Calculated properties

As dangling bond (back-bonded to two Ga and one In) near the Al$_{2}$O$_{3}$/In$_{0.5}$Ga$_{0.5}$As(110) interface, 1.0 Å into the In0.5Ga0.5As from interface 1, the upper (110) face of In0.5Ga0.5As against Al2O3, total charge 0, reaction: As• + H2O → As-OH + H / r2SCAN meta-GGA (remark: one path at one site in one model; the released atom ends up bonded, not free; an end point may not be fully relaxed; more than one step, with one saddle converged; the path dips below its start; only H's modes are counted, with one too many at the saddle; not checked against measurements) / zero-point correction to the forward barrier (with hydrogen): -0.126 eV / zero-point correction to the forward barrier (with deuterium): -0.089 eV / zero-point correction to the reverse barrier (with hydrogen): -0.003 eV / zero-point correction to the reverse barrier (with deuterium): -0.002 eV / zero-point correction to the reaction energy (with hydrogen): -0.124 eV / zero-point correction to the reaction energy (with deuterium): -0.087 eV
regular Si-O bond near the interface of HfO2/nitrided SiO2 on Si(001), 1.4 Å into the amorphous SiO2 from interface 2, the first interface of SiO2 with HfO2, total charge 0, reaction: Si-O + H2O → Si-OH + H-O / r2SCAN meta-GGA (remark: one path at one site in one model; the reactants have a lower arrangement; only H's modes are counted, with one too many at the saddle; not checked against measurements) / zero-point correction to the forward barrier (with hydrogen): 0.002 eV / zero-point correction to the forward barrier (with deuterium): 0.002 eV / zero-point correction to the reverse barrier (with hydrogen): 0.032 eV / zero-point correction to the reverse barrier (with deuterium): 0.023 eV / zero-point correction to the reaction energy (with hydrogen): -0.030 eV / zero-point correction to the reaction energy (with deuterium): -0.021 eV
silicon dangling bond with two O back-bonds and one Si back-bond near the SiO$_{2}$/Si(001) interface (model no. 2), 0.9 Å into the amorphous SiO2 from interface 1, total charge 0, reaction: Si-H + NH3 → Si-NH2 + H2 / r2SCAN meta-GGA (remark: one path at one site in one model; only H's modes are counted; not checked against measurements) / zero-point correction to the forward barrier (with hydrogen): -0.174 eV / zero-point correction to the forward barrier (with deuterium): -0.123 eV / zero-point correction to the reverse barrier (with hydrogen): -0.046 eV / zero-point correction to the reverse barrier (with deuterium): -0.033 eV / zero-point correction to the reaction energy (with hydrogen): -0.128 eV / zero-point correction to the reaction energy (with deuterium): -0.090 eV
O monovacancy close to the am-Al$_{2}$O$_{3}$/beta-Ga$_{2}$O$_{3}$($\bar{2}$01) heterointerface, 6.0 Å into the β-Ga2O3 from interface 2, total charge +1, reaction: H in the O vacancy → the vacancy + H on a nearby anion / r2SCAN meta-GGA (remark: one path at one site in one model; only H's modes are counted; not checked against measurements) / zero-point correction to the forward barrier (with hydrogen): -0.050 eV / zero-point correction to the forward barrier (with deuterium): -0.036 eV / zero-point correction to the reverse barrier (with hydrogen): -0.159 eV / zero-point correction to the reverse barrier (with deuterium): -0.112 eV / zero-point correction to the reaction energy (with hydrogen): 0.109 eV / zero-point correction to the reaction energy (with deuterium): 0.077 eV